Computed values

formula, symmetry, method, remark, highest Γ phonon frequency (with NAC) [cm-1]
Ti3GeC2, P63/mmc, HSE06+D3, "the same as without the splitting, since it is a metal in HSE06+D3", 731